| Compound | Symmetry | Theory | Nearest neighbours (Np–O) [Å] | Nearest neighbours (Sc–O) [Å] | Nearest neighbours (Pu–O) [Å] |
|---|---|---|---|---|---|
| orthorhombic Sc<sub>2</sub>NpPuO<sub>8</sub> | Cmmm | r²SCAN | 2.03 | 2.10 | 2.13 |